Simulation summary

* Mg3HgBe4F16 (P-4): r²SCAN ΔEf -3.31 eV per atom
* BeAl2GeN4 (No. 121), (102) surface: r²SCAN E_vac − E_VBM 5.34 eV
* ScTa2C3 (No. 71): r²SCAN ΔEf -0.83 eV per atom
* FeCoB (No. 127), isolated Cu solute atom: r²SCAN enthalpy of dissolution per Cu atom 0.37 eV, heat of solution of copper at its solubility limit 0.37 eV, volume change per Cu solute atom 1.8 Å3, heat of solution at saturation minus that from the element 0.00 eV